Calculated properties

| Crystal | System | Functional | Remark | Oxygen-17 quadrupolar coupling C_Q [MHz] |
|---|---|---|---|---|
| underdense amorphous InGaZnO4 of density 4.75 g/cm³ | O atom (bonded to 2 In and 1 Ga; to 2 In and 2 Ga without the defect; 1.58 Å from the defect) at interstitial H (charge -1; as a hydroxyl; nearest metals Ga at 2.4 Å, In at 2.5 Å, In at 2.6 Å, In at 2.8 Å and Ga at 3.0 Å) | HSE06 on r2SCAN geometries | such values missed their lab check; a learned potential made the glass; it may ionize in a larger cell; metals trap two of the electrons, and in HSE06 such forms are almost never as stable as charge +1 | 4.63 |
| a-InGaZnO (In:Ga:Zn = 1:2:1) | O atom (bonded to 2 In, 1 Ga and 1 Zn; to 2 In and 1 Ga without the defect; 2.44 Å from the defect) at an O vacancy holding one H (charge -1; as H on metal; the missing O was bonded to 1 In and 2 Ga; nearest metals In at 1.6 Å, Ga at 1.7 Å, Ga at 2.0 Å, Zn at 3.4 Å and In at 3.8 Å) | LAK on r2SCAN geometries | such values missed their lab check; a learned potential made the glass; metals trap two of the electrons, and in HSE06 such forms are almost never as stable as charge +1 | 4.08 |